Computed values

rutile-type IrO$_{2}$, substitutional Si impurity at the Ir site, 1 of 8 replaced / DFT-LDA (remark: doubtful: it includes the strain energy of another functional's geometry) / substitution energy: -4.71 eV
InAl$_{3}$As$_{4}$ (P$\bar{4}$3m), substitutional Mg impurity at the Al site, 1 of 12 replaced / PET-OMat-S+D3(BJ) (machine-learned potential) / substitution energy: 0.34 eV
rhombohedral Ca$_{3}$SiO$_{5}$ (R3m), substitutional N impurity at the O site (site 1 of 9), 1 of 15 replaced / SevenNet-l3i5 (machine-learned potential) / substitution energy: 5.38 eV
Mg$_{4}$SeTe$_{3}$ (P$\bar{4}$m2), substitutional As impurity at the Se site, 1 of 4 replaced / r²SCAN (remark: doubtful: it includes the strain energy of another functional's geometry) / substitution energy: 2.70 eV
In$_{3}$GaSe$_{4}$ (P3m1), substitutional Cl impurity at the Se site (site 1 of 4), 1 of 16 replaced / PET-OMat-S+D3(BJ) (machine-learned potential) / substitution energy: -0.29 eV
WMoTe$_{4}$ (P$\bar{6}$m2), substitutional Ta impurity at the W site, 1-in-4 doping, with -1.6% equibiaxial strain parallel to (0001) / rev-vdW-DF2 / substitution energy: -0.60 eV
chalcopyrite ZnSnP$_{2}$, substitutional In impurity at the Sn site, 1 of 8 replaced / PET-OMat-S+D3(BJ) (machine-learned potential) / substitution energy: 0.31 eV
H$_{4}$NF phase I, substitutional S impurity at the N site, 1 of 6 replaced / PET-OMat-S (machine-learned potential) / substitution energy: 3.34 eV
alpha-GeTe, substitutional I impurity at the Te site, 1 of 16 replaced / r²SCAN (remark: doubtful: it includes the strain energy of another functional's geometry) / substitution energy: 0.77 eV
GaAl4P5 (I-4), Ge substituting for P (next to 4 Al), 1 in 15 / PET-OMat-S (machine-learned potential) / substitution energy: 2.22 eV
Al4P3As (R3m), Ge substituting for Al (site 3 of 4), 1 in 16 / PBE+D3(BJ) (remark: doubtful: it includes the strain energy of another functional's geometry) / substitution energy: 1.81 eV
CrB-type ThIr, substitutional Zn impurity at the Ir site, 1 of 12 replaced / GGA-PBEsol / substitution energy: 1.40 eV
cubic perovskite BaSnO$_{3}$, substitutional Sr impurity at the Ba site, 1 of 7 replaced / SevenNet-0 (machine-learned potential) / substitution energy: 0.07 eV
NbMo$_{3}$N$_{4}$ (P$\bar{6}$m2), substitutional W impurity at the Nb site, 1 of 4 replaced / RPBE (remark: doubtful: it includes the strain energy of another functional's geometry) / substitution energy: 1.43 eV
C (Ia$\bar{3}$), substitutional Ga atom, 1 of 32 replaced / GGA-PBE (remark: doubtful: it includes the strain energy of another functional's geometry) / substitution energy: 6.47 eV
α-Si$_{3}$N$_{4}$, substitutional Bi impurity at the Si site (site 2 of 2), 1 of 12 replaced / GGA-PBEsol / substitution energy: 7.83 eV
Al$_{2}$SbAs (P$\bar{4}$m2), substitutional Ge impurity at the As site, 1 of 8 replaced / PET-OMat-S (machine-learned potential) / substitution energy: 1.26 eV
SnPtSSe$_{3}$ (P3m1), substitutional Br impurity at the S site, 1 of 4 replaced / PBE+D3(BJ) / substitution energy: 0.02 eV
Ga$_{3}$Al$_{3}$As$_{5}$Sb (P3m1), substitutional Si impurity at the As site (site 3 of 5), 1 of 15 replaced / PET-OMat-S (machine-learned potential) / substitution energy: 1.11 eV
chalcopyrite AgInS2 (I-42d), Zn substituting for Ag, 1 in 8 / GGA-PBEsol / substitution energy: -0.27 eV
Na$_{3}$SbSeS$_{3}$ (R3m), substitutional Mo impurity at the Sb site, 1 of 4 replaced / PW91 (remark: doubtful: it includes the strain energy of another functional's geometry) / substitution energy: -1.08 eV
GaAl$_{2}$BSb$_{4}$ (P3m1), substitutional Zn impurity at the Al site (site 1 of 2), 1 of 8 replaced / PET-OMAD-S (machine-learned potential) / substitution energy: 0.30 eV
MgMn$_{4}$O$_{6}$ (P$\bar{1}$), substitutional Cr impurity at the Mn site (site 1 of 2), 1 of 12 replaced / GGA-PBEsol / substitution energy: -0.25 eV
CsCl-type CoSi (Pm-3m), Ru substituting for Co, 1 in 16 / rSCAN (remark: doubtful: it includes the strain energy of another functional's geometry) / substitution energy: -0.26 eV